Calculated properties

Within r²SCAN+rVV10//rev-vdW-DF2, the reaction CH3C(CH)O* → CH3CO* + CH* on Ir(211) (remark: not checked against measurements) is found to have a reaction energy E_rxn, non-interacting separate adsorbates of -0.59 eV.
Within r2SCAN meta-GGA, monoclinic (P21/c) Hf0.5Zr0.5O2 with Gd on 12.5% of the cation sites, Si on 6.25% of the cation sites and compensating vacancies on 3.12% of the O sites (stress-free, one quasi-random Hf13Zr13Gd4Si2O62 cell) (remark: not checked against measurements) is found to have a shortest pseudocubic lattice parameter of 5.221 Å, a second-longest pseudocubic lattice parameter of 5.240 Å and a largest pseudocubic lattice parameter of 5.324 Å.